Computed values

derived from G0W0 with the Bethe-Salpeter equation (from r2SCAN) gives K₂Li₄S₃ (I4/mmm, no. 139) a computed absolute offset of the optical energy gap from 5.2 eV of 0.16 eV.